1. TaNbAl2 [P4/mmm, No. 123], neutral vacant Nb site, 32-atom simulation cell, with respect to the elemental phases: DFT-r2SCAN formation energy 1.96 eV
2. In4Al3AsSb6 [P1, No. 1], neutral As-on-In antisite (site 3 of 4), 28-atom simulation cell, with respect to the elemental phases: DFT-HSE06 (remark: doubtful: it includes the strain energy of another functional's geometry) formation energy 1.71 eV
3. BaAgI3 [C2/m, No. 12], neutral vacant Ba site, 30-atom simulation cell, with respect to the elemental phases: DFT-PBEsol formation energy 6.51 eV
4. CaCu12 [C2/m, No. 12], neutral vacant Cu site (site 1 of 3), 26-atom supercell, Ca-rich conditions: PET-OMat-S (machine-learned potential) formation energy 0.98 eV
5. CaPt2ZnSi [P4/nmm], neutral Zn interstitial, 30-atom cell, from the pure elements: PET-OMat-S (machine-learned potential) formation energy 1.87 eV
6. TiCo [Pnma, No. 62], neutral vacant Co site, 32-atom supercell, Co-rich conditions: DFT-r2SCAN formation energy 1.36 eV
7. YCo2P2 [P-3m1, No. 164], neutral vacant Co site, 30-atom simulation cell, with respect to the elemental phases: DFT-PBEsol formation energy 1.85 eV
8. Eu2PI [R-3m, No. 166], neutral vacant I site, 28-atom simulation cell, with respect to the elemental phases: MACE-MPA-0 (machine-learned potential) formation energy 3.40 eV
9. Cd4Hg2Se5Te [Cm, No. 8], neutral Te-on-Se antisite (site 5 of 5), 36-atom simulation cell, with respect to the elemental phases: DFT-HSE06 (remark: doubtful: it includes the strain energy of another functional's geometry) formation energy 0.34 eV
10. Pd5BiSe [P4/mmm, No. 123], neutral Pd-on-Bi antisite, 28-atom simulation cell, with respect to the elemental phases: DFT-PBEsol formation energy 1.03 eV
11. NbIr7 [Fm-3m], neutral Ir vacancy (next to 10 Ir and 2 Nb), 32-atom cell, Nb-rich: DFT-PBEsol (remark: doubtful) formation energy 2.16 eV
12. HgZn7S6Se2 [P3m1, No. 156], neutral vacant Se site (site 2 of 2), 48-atom simulation cell, with respect to the elemental phases: DFT-r2SCAN formation energy 3.82 eV
13. BaH2O7Br2 [C2/c], neutral Ar interstitial, 24-atom cell, from the pure elements: r2SCAN+D3(BJ) formation energy 0.96 eV
14. Au4In3Sb [I4/mmm], neutral Au-on-Sb antisite, 32-atom cell, from the pure elements: DFT-HSE06 (remark: doubtful: it includes the strain energy of another functional's geometry) formation energy 0.66 eV
15. YCuAs2 [C2/m, No. 12], neutral Cu-on-Y antisite, 32-atom simulation cell, with respect to the elemental phases: DFT-PBEsol formation energy 4.91 eV
16. Zr3NiCu2Al3 [P31m, No. 157], neutral native Cu interstitial, 27-atom simulation cell, with respect to the elemental phases: DFT (LDA) (remark: doubtful: it includes the strain energy of another functional's geometry) formation energy 1.96 eV
17. Fe4RhPt [F-43m], neutral Rh vacancy, 24-atom cell, from the pure elements: vdW-DF-cx (remark: doubtful: it includes the strain energy of another functional's geometry) formation energy 2.79 eV
18. Y8InSn5 [I-4, No. 82], neutral vacant Y site (site 1 of 2), 28-atom simulation cell, with respect to the elemental phases: DFT-PBEsol formation energy 2.78 eV
19. Ba2Pd4SnSb3 [P-4m2, No. 115], neutral vacant Sb site (5-fold site), 30-atom simulation cell, with respect to the elemental phases: DFT-r2SCAN formation energy 2.18 eV
20. Y2AgGa9 [P4/mmm, No. 123], neutral H in an interstitial position, 24-atom simulation cell, with respect to the elemental phases: DFT-r2SCAN formation energy 0.33 eV
21. Ta2IrAl3 [P63/mmc, No. 194], neutral Ir-on-Ta antisite, 36-atom simulation cell, with respect to the elemental phases: r2SCAN+SOC (remark: doubtful: it includes the strain energy of another functional's geometry) formation energy 0.31 eV
22. RuRhPtAl3 [Amm2, No. 38], neutral Rh-on-Pt antisite, 24-atom simulation cell, with respect to the elemental phases: PET-MAD-S 1.6 (machine-learned potential) formation energy -0.05 eV
23. MoNi7 [Fm-3m], neutral Mo-on-Ni antisite (next to 12 Ni), 32-atom cell, Ni-rich: DFT-r2SCAN formation energy -1.16 eV
24. PbSnSTe [P-1, No. 2], neutral vacant Te site (next to 2 Pb and 4 Sn), 32-atom simulation cell, with respect to the elemental phases: SOGGA (remark: doubtful: it includes the strain energy of another functional's geometry) formation energy 2.14 eV